Crystal, Case, Method, Remark, Result
(0001) surface of β-Si₃N₄ with NH₂ and NH coverages of 6.0 and 6.0 nm⁻², "surface N atom (bonded to H and Si, and to Si of the adsorbate; donating an H bond to N; level with the adsorbate-free surface's top heavy atom) beside the adsorbed product of the step N-H* + Si(OEt)4 → N-Si(OEt)3* + EtOH, coverage 0.67 per nm²", r2SCAN ΔSCF on r2SCAN+rVV10 geometries, "its lab check passed, but had no case like this; the product may have lower forms", "N 1s binding energy (referenced to the vacuum level of the adsorbate-free surface, calibrated to one measured line) 401.46 eV; N 1s chemical shift referenced to the substrate's own N 1s line 1.04 eV; initial-state contribution to the N 1s core-level shift relative to the substrate peak 0.54 eV; ΔBE_final(N 1s) vs. substrate peak 0.50 eV"
α-cristobalite SiO₂(101) surface with 4.9 single silanol groups per nm², "N atom (in C4H11NSi; bonded to 2 C and Si; accepting an H bond from O) of the adsorbed product of the step O-SiMe2(NMe2)* + H → O-SiMe(NMe2)(CH2)* + H2 (earlier: SiMe2(NMe2)2 binds at O-H and loses NMe2 as HNMe2), coverage 0.61 per nm²", r2SCAN ΔSCF on r2SCAN+rVV10 geometries, "its lab check passed, but had no case like this; the product may have lower forms", "N 1s binding energy (referenced to the vacuum level of the adsorbate-free surface, calibrated to one measured line) 404.56 eV"